First-principles data

[r2SCAN, for its lowest face] Zr2Ru in P4/mmm: surface energy = 1.69 J/m², work function = 3.75 eV
[r2SCAN, for its lowest face] Y₅In₂O₂ in Imma: surface energy = 0.92 J/m², work function = 2.87 eV
[r2SCAN, for its lowest face] La₅Cu₆ in Cmmm: surface energy = 0.64 J/m², work function = 2.69 eV
[r2SCAN, for its lowest face] Ti2NbBi in P4/mmm: surface energy = 1.01 J/m², work function = 4.72 eV
[r2SCAN, for its lowest face] Hf₂Zr₂C₃ in C2/m: surface energy = 1.88 J/m², work function = 3.43 eV
[r2SCAN, for its lowest face] La₃Ge₅ in Fdd2: surface energy = 0.79 J/m², work function = 3.34 eV
[r2SCAN, for its lowest face] HfZr₂N₃ in P3̄m1: surface energy = 1.60 J/m², work function = 2.14 eV
[r2SCAN, for its lowest face] ZrTa₃N₆ in P2₁/m: surface energy = 1.71 J/m², work function = 4.17 eV
[r2SCAN+rVV10, for its lowest face] Sc₅Sn₂Bi₂ in Cmce: surface energy = 0.82 J/m², work function = 4.35 eV
[r2SCAN, for its lowest face] Sc₂TiN₃ in P3̄m1: surface energy = 1.39 J/m², work function = 2.47 eV
[r2SCAN+rVV10, for its lowest face] Y₃C₂ in P3̄m1: surface energy = 0.67 J/m², work function = 3.67 eV
[rev-vdW-DF2, for its lowest face] SnTe2 in P-3m1: surface energy = 0.28 J/m², work function = 5.19 eV
[r2SCAN, for its lowest face] Ti2NbSn in Cmcm: surface energy = 1.61 J/m², work function = 4.20 eV
[r2SCAN, for its lowest face] Ba₃Ir₂Zn₇ in I4/mmm: surface energy = 0.38 J/m², work function = 3.02 eV
[r2SCAN, for its lowest face] Zr₂CTe in R3m: surface energy = 0.97 J/m², work function = 4.80 eV
[r2SCAN+rVV10, for its lowest face] Sc₇SbS₅ in Cmcm: surface energy = 0.90 J/m², work function = 3.13 eV